Computed values

With r2SCAN, we obtain for S at an interstitial site (Sᵢ) in Ge-I (ground-state configuration along the migration path) (remark: this method missed its lab check) a lowest principal value of the elastic dipole (positive if it expands the crystal) (charge 0) of 4.0 eV, a middle principal value of the elastic dipole (positive if it expands the crystal) (charge 0) of 5.8 eV and a highest principal value of the elastic dipole (positive if it expands the crystal) (charge 0) of 23.3 eV.

With DD-r2SCAN, we obtain for the H–C complex (Hᵢ–C_{N}) in β-Si₃N₄ in P6₃/m, no. 176 (lowest-energy configuration for each charge state) (remark: the pair may not be bound; not checked against measurements) a lowest principal value of the elastic dipole (positive if it expands the crystal) (charge -2, Fermi level at the valence band top) of 7.3 eV, a middle principal value of the elastic dipole (positive if it expands the crystal) (charge -2, Fermi level at the valence band top) of 11.5 eV and a highest principal value of the elastic dipole (positive if it expands the crystal) (charge -2, Fermi level at the valence band top) of 20.4 eV.

Calculations on the vacancy–Si complex (VC–SiC) in C in Fd3̄m, no. 227 (ground-state configuration along the migration path) with r2SCAN (remark: this method missed its lab check) yield a lowest principal value of the elastic dipole (positive if it expands the crystal) (charge -2, Fermi level at the valence band top) of -24.4 eV, a middle principal value of the elastic dipole (positive if it expands the crystal) (charge -2, Fermi level at the valence band top) of 25.4 eV and a highest principal value of the elastic dipole (positive if it expands the crystal) (charge -2, Fermi level at the valence band top) of 25.4 eV.

Calculations on interstitial Si in 4H-SiC in P63mc (in its lowest form at each charge) with DD-r2SCAN (remark: not checked against measurements) yield a lowest principal value of the elastic dipole (positive if it expands the crystal) (charge +2, Fermi level at the valence band top) of 16.0 eV, a middle principal value of the elastic dipole (positive if it expands the crystal) (charge +2, Fermi level at the valence band top) of 16.0 eV and a highest principal value of the elastic dipole (positive if it expands the crystal) (charge +2, Fermi level at the valence band top) of 18.3 eV.